Simulation summary

Hg3S6SeZn4 [R3m], 1 GPa by r2SCAN meta-GGA (remark: without LO-TO splitting) → top optical phonon 343 cm-1
YMgAl4 [F-43m] by DFT (PBEsol) → energy of formation -0.3 eV/atom
CdSe2Te2Zn3 [Cm] by TM → calculated smallest direct gap 0.802 eV
Au2Pt3 [P-3m1] by DFT (PBEsol) → density of states within about 0.2 eV of the Fermi level 0.977 states/eV per atom, shear modulus (Hill average) 50.70 GPa, Young's modulus (Hill average) 142.0 GPa, elastic constant C11 357.7 GPa, elastic constant C12 197.9 GPa, elastic constant C13 178.4 GPa
Ti2CuGe [P4/mmm], on the lattice of Ti2CuSn by HSE12s → lowest optical phonon at the zone centre (negative if imaginary) 105.5 cm⁻¹
AlCu2InS3Se [P1] by DFT (PBEsol) → mean electron mass 0.12 m_e
As2Bi4SSe3 [Cm] by BEEF-vdW → energy of formation -0.3 eV/atom
Sr2TaNbO7 [Cm] by r2SCAN meta-GGA → volume 18 Å³/atom